- alpha-Al2O3 [R-3c], C on Al's site, charge -1: HSE d(C–O) to the closest O atom 1.24 Å, radial force constant of the shortest C–O pair 46.9 eV/Å², separation of carbon from its 2nd nearest neighbouring oxygen atom 1.98 Å, radial C–O force constant kr (2nd closest neighbouring O atom) -1.2 eV/Å², 3rd shortest C–O interatomic distance 2.17 Å, spring constant for stretching between carbon and the 3rd closest oxygen atom 0.2 eV/Å²